{"compound": "clean C54-TiSi₂(001)", "system": "dichlorobis(cyclopentadienyl)hafnium adsorbed, surface cell area 1.57 nm²", "method": "transition-state theory on r2SCAN+rVV10", "remark": "not checked against measurements; the adsorbed molecule has a nearly broken bond; the slab has a lower form", "Arrhenius Ea for molecular desorption at 250 °C [eV]": 2.34, "log10 of the prefactor of molecular desorption in s⁻¹ at 250 °C": 18.1, "150 °C rate constant for desorption as the intact molecule, as log10(k/s⁻¹)": -9.7, "250 °C rate constant for desorption as the intact molecule, as log10(k/s⁻¹)": -4.3, "350 °C rate constant for desorption as the intact molecule, as log10(k/s⁻¹)": -0.8, "450 °C rate constant for desorption as the intact molecule, as log10(k/s⁻¹)": 1.8}
{"compound": "4H-CSi", "system": "boron replacing carbon (BC), 4H, C(k) site, neutral charge state, 1 unpaired electron", "method": "r²SCAN", "remark": "rough, as its electronic state depends on the k-points; the force constants are rough", "radial force constant of the shortest B–Si pair [eV/Å²]": 13.8, "B–Si stretching force constant for the 2nd nearest Si atom [eV/Å²]": 11.6, "B–Si stretching force constant for the 3rd nearest Si atom [eV/Å²]": 9.3, "k_stretch(B–Si) for the 4th nearest Si [eV/Å²]": 6.4}
{"compound": "glassy Al₂O₃", "system": "reaction Al-O + NH3 → Al-NH2 + H-O of one molecule with one Al-O bond, at one Al–O–Al linkage of 141°, 1.75 Å breaking bond selected for a low-energy final state, target Al bonded to 4 O, leaving O to 2 Al", "method": "r2SCAN+rVV10", "remark": "a learned potential made the glass; the molecule splits at another bond first; the attacked bond doesn't fully break", "calculated zone-centre energy gap of the cell at the product geometry [eV]": 4.39}
{"compound": "GaN (gallium nitride)", "system": "fluorine interstitial defect (Fᵢ), charge 0, spin 1/2, about Cs symmetry, nucleus: F with 1 Ga at 1.87 Å and 1 N at 2.14 Å, part of the defect, 2.14 Å from the atom with the most spin", "method": "HSE", "remark": "this charge is never the stable one", "site spin magnetisation (Voronoi-cell integration) [electrons]": 0.074, "s-orbital spin population in the atom's PAW sphere [electrons]": 0.004, "integrated p spin density inside the atomic PAW sphere [electrons]": 0.065}
{"compound": "amorphous HfO2 with 6.7 OH per nm²", "system": "(cyclopentadienyl)tris(dimethylamido)hafnium adsorbed on a full inhibitor layer of hexanethiol (bound by HexSH + OH* → C6H13S* + H2O; 4.2 per nm²), less one molecule per cell,, 1.19 nm² cell", "method": "transition-state theory on rev-vdW-DF2//r2SCAN+rVV10", "remark": "not checked against measurements; one patch of a glass that a learned potential made; the reference layer relaxed to a lower form; with estimated vibrations", "Arrhenius Ea for molecular desorption at 250 °C [eV]": 0.73, "150 °C rate constant for desorption as the intact molecule, as log10(k/s⁻¹)": 10.4, "250 °C rate constant for desorption as the intact molecule, as log10(k/s⁻¹)": 12.1}
{"compound": "the reaction CH2NH2* → CH2NH* + H* on Si-terminated hexagonal MoSi2(10-11)", "method": "harmonic transition-state theory on rev-vdW-DF2", "remark": "this method missed its lab check on barriers; the surface itself rearranges", "log10 of the forward rate constant in s⁻¹ at 200 °C": 5.5, "log10 of the forward rate constant in s⁻¹ at 300 °C": 6.8, "log10 of the forward rate constant in s⁻¹ at 400 °C": 7.8}
{"compound": "AlN(0001), with NH2 on three in four of the top Al atoms and NH3 on the rest", "system": "reaction N-H* + Ru(EtCp)(NC4H4) → N-Ru(EtCp)* + pyrrole (Ru(EtCp)(NC4H4) = (ethylcyclopentadienyl)(pyrrolyl)ruthenium), 1.00 nm² cell", "method": "optB88-vdW//r2SCAN+rVV10", "remark": "not checked against measurements; other bonds change too; the polar slab has an unscreened field", "reaction energy with the products still adsorbed, referenced to the separated reactants [eV]": 0.40, "ΔE, separated reactants → separated products [eV]": 1.09, "ΔE_des (gaseous product) [eV]": 0.68}
{"compound": "gaseous ClF5", "system": "name: chlorine pentafluoride", "method": "ωB97X-D3(BJ)", "center-to-ligand d_min(Cl–F) [angstrom]": 1.600, "longest center-to-ligand Cl–F distance [angstrom]": 1.657, "F-Cl-F bond angle (min.) [deg]": 86, "maximum F-Cl-F angle [deg]": 172}
{"compound": "H-passivated Ge(110)", "system": "reaction SiCl2(g) + H* → SiHCl2* (insertion in a surface bond) at a surface Ge atom, 1.36 nm² supercell", "method": "HSE06-D3(BJ)//r2SCAN+rVV10", "remark": "not checked against measurements", "activation barrier relative to the adsorbed state [eV]": 0.68, "ETS − E(separated reactants) [eV]": -0.08, "reverse barrier [eV]": 2.13}
{"compound": "clean InP(110)", "system": "reaction H2S(g) → SH* + H* (dissociative adsorption; SH goes to the In atom and H to the P atom) at two bonded surface atoms (bare In and bare P), 1.47 nm² cell", "method": "transition-state theory on RPBE//r2SCAN+rVV10", "remark": "r2SCAN+rVV10 missed its lab check on barriers", "decadic logarithm of the rate of passage over the barrier (s⁻¹ per empty site) starting from gas at 1 Torr and 400 °C": -0.9, "decadic logarithm of the rate of passage over the barrier (s⁻¹ per empty site) starting from gas at 1 Torr and 550 °C": -0.2, "decadic logarithm of the rate of passage over the barrier (s⁻¹ per empty site) starting from gas at 1 Torr and 700 °C": 0.3, "base-10 logarithm of the forward reaction rate constant (s⁻¹) from the adsorbed complex at 400 °C": 7.7, "base-10 logarithm of the forward reaction rate constant (s⁻¹) from the adsorbed complex at 550 °C": 8.7, "base-10 logarithm of the forward reaction rate constant (s⁻¹) from the adsorbed complex at 700 °C": 9.4}
{"compound": "intermediate in the aqueous cleavage of the Si-Br bond of SiH2(SiH3)-Br (a cluster model of silicon after a halogen's etch) by F⁻", "system": "3 further explicit waters, etchant at 1 mol/L, associative path; at this point: adduct", "method": "ωB97M-V/SMD//B3LYP-D4", "Wiberg bond index (WBI) for the Si-Br bond to the departing group": 0.26, "IAO charge on the central Si atom [e]": 0.81, "intrinsic atomic orbital (IAO) charge of the departing bromine [e]": -0.78, "Si–F Wiberg index for the newly created bond": 0.49}
{"compound": "gas-phase reaction SbF3 + H2O → SbF2(OH) + HF", "method": "CCSD(T)//PBE0-D3(BJ)", "remark": "not checked against measurements", "ΔH(298 K) of reaction [kJ mol⁻¹]": 22.7}
{"compound": "amorphous SiO₂ with 4.1×10¹⁴ OH/cm²", "system": "reaction O-H* + Ru(cymene)(chd) → O-Ru(chd)(cymene·H)* (Ru(cymene)(chd) = (1,3-cyclohexadiene)(p-cymene)ruthenium) at a full inhibitor layer of acetic acid (bound by AcOH + OH* → C2H3O2* + H2O; 3.4 per nm²), 1.45 nm² surface unit cell, gas-phase pressure of 10 Pa", "method": "transition-state theory on HSE06-D3(BJ)//r2SCAN+rVV10", "remark": "not checked against measurements; an unconfirmed saddle; one patch of a glass that a learned potential made; the slab has a lower form; with estimated vibrations", "base-10 logarithm of the unimolecular rate constant from the adsorbed state in s⁻¹ at 250 °C": -17.7}
{"compound": "gaseous RuS3", "system": "name: ruthenium trisulfide", "method": "ωB97M-V//ωB97X-D3(BJ)", "remark": "spin-contaminated", "cation relaxation energy (E_rearranged − E_neutral geometry) [eV]": -1.54}
{"compound": "first transition state in the aqueous cleavage of the Ti-N bond of Ti(OH)3-NH2 (a cluster model of the oxidised surface of a nitride of Ti) by F⁻", "system": "3 further explicit waters, etchant at 1 mol/L, a path on which the metal first binds the new group; at this point: Ti-F forms", "method": "B3LYP-D4/C-PCM", "interatomic distance r(Ti-N) for the bond to the departing group [angstrom]": 2.239, "imag. freq. (abs. value) [cm⁻¹]": 57, "forming Ti–F bond distance [angstrom]": 2.600, "∠(incoming group···central atom–leaving group) [deg]": 73}
{"compound": "amorphous In-Ga-Zn oxide (In:Ga:Zn = 1:2:1)", "system": "In atom (bonded to 4 O and 1 H; to 5 O without the defect; 1.93 Å from the defect) at an O vacancy holding one H (charge +1; as H on metal; the missing O was bonded to 1 In, 1 Ga and 1 Zn; nearest metals Ga at 1.8 Å, In at 2.1 Å, Zn at 2.5 Å, Ga at 2.8 Å and Zn at 3.4 Å)", "method": "r²SCAN", "remark": "such values missed their lab check, which had only other elements; a learned potential made the glass", "C_Q(¹¹⁵In) [MHz]": 43, "quadrupole asymmetry parameter η": 0.50}
{"compound": "Rh-Zn compound RhZn₁₃", "space_group": "C2/m", "system": "r2SCAN-relaxed structure, c < b < a", "method": "HSE", "resistivity-mean free path product ρλ in the constant-λ approximation (from the orientationally averaged conductivity) [×10⁻¹⁶ Ω m²]": 16.0}
{"compound": "hexafluorobutadiene adsorbed on Ru(0001), with a full layer of H in fcc hollows", "system": "coverage 0.99 per nm², reacted: C4HF6 (with H from the surface, on Ru), 1 C-F bond opened and 1 C-F bond formed", "method": "vdW-DF2", "remark": "not checked against measurements; other products may be lower", "energy of reactive adsorption from the gas phase, negative for exothermic adsorption [eV]": -1.26}
{"compound": "Mg segregated at the Σ9 (114)[11̄0] symmetric tilt grain boundary in bcc Mo", "system": "1 solute atom per 0.84 nm²", "method": "r²SCAN", "remark": "only its sign was checked against measurements", "Rice-Wang embrittlement energy per solute atom, signed negative for embrittlers and positive for cohesion enhancers, solute at its lowest-energy site on either fracture surface [eV]": -0.98, "change in work of separation per area, solute in the most favourable surface site on either side of the fracture [J/m²]": -0.19}
{"compound": "non-crystalline InGaZnO₄", "system": "O atom (bonded to 1 In, 1 Ga and 1 Zn; 3.84 Å from the defect) at interstitial H (charge +1; as a hydroxyl; nearest metals Zn at 2.3 Å, Zn at 2.3 Å, Zn at 2.6 Å, Zn at 2.6 Å and In at 2.8 Å)", "method": "HSE06 on r2SCAN geometries", "remark": "such values missed their lab check; a learned potential made the glass; the sign means little, as η is near 1", "¹⁷O NMR quadrupolar coupling parameter C_Q [MHz]": 4.65}
{"compound": "Si(100) 2×1 with both atoms of every dimer bearing one Br", "system": "etch step (*Si)2(*SiBr)SiBr + HBr(g) → (*Si)2SiBr2 + *SiHBr (HBr breaking the Si-Si dimer bond), 1.18 nm² supercell", "method": "r2SCAN+rVV10", "remark": "not checked against measurements", "adsorption energy of the reactant in the initial state, negative when bound [eV]": -0.20, "reaction energy from the separated reactants to the product [eV]": 0.49}
{"compound": "perovskite SrTiO3 with 3 Ba for Sr in 4 formula units", "system": "lowest arrangement found, (001) film clamped to the lattice of SrRuO3, space group P4mm, pseudocubic axes a ≤ b, single domain at 0 K and fixed strain", "method": "GGA-PBEsol", "remark": "the same calculation in r2SCAN+rVV10 missed its lab check; for one orientation of the dopants; the cell is polar, so this may be a frozen ferroelectric's response; r2SCAN+rVV10 missed a lab check of how strain shifts anatase's soft mode; omits the quantum motion that keeps real SrTiO3 non-polar", "out-of-plane polarization change ΔP⊥ under a field of 1 MV/cm applied in the softer sense [μC/cm2]": 2.60, "capacitive energy density at 1 MV/cm (E ⊥ film plane, softer bias direction) [J/cm³]": 1.32}
{"compound": "neutral B atom interacting with a neutral La atom in vacuum", "system": "lowest state identified, negative values mean the lanthanum end is negative", "method": "scalar-relativistic r2SCAN", "electric dipole moment at an internuclear distance of 0.15 Å [D]": 2.34, "electric dipole moment at an internuclear distance of 0.2 Å [D]": 3.24, "electric dipole moment at an internuclear distance of 0.25 Å [D]": 4.48, "electric dipole moment at an internuclear distance of 0.3 Å [D]": 4.91, "electric dipole moment at an internuclear distance of 0.35 Å [D]": 4.96, "electric dipole moment at an internuclear distance of 0.4 Å [D]": 4.78}
{"compound": "initially bare TiN(100), then modified (N replaced by 3 Cl: 2.8 per nm²)", "system": "recoil ejection of Cl from the surface, kick along the outward normal to the Cl atom, which has 2 Cl-Ti bonds to the surface and is outermost, 0.71 nm² cell at 0 K, one trajectory after a recoil of 6.832 eV", "method": "r2SCAN molecular dynamics", "remark": "the fragment may still share charge with the slab where its flight was stopped", "force on chlorine directed back towards the surface at 8.76 fs [eV/Å]": 1.31, "force on chlorine directed back towards the surface at 18.16 fs [eV/Å]": 1.61, "force on chlorine directed back towards the surface at 26.5 fs [eV/Å]": 1.67, "force on chlorine directed back towards the surface at 37.27 fs [eV/Å]": 1.63, "force on chlorine directed back towards the surface at 48.99 fs [eV/Å]": 1.55, "force on chlorine directed back towards the surface at 61.76 fs [eV/Å]": 1.27}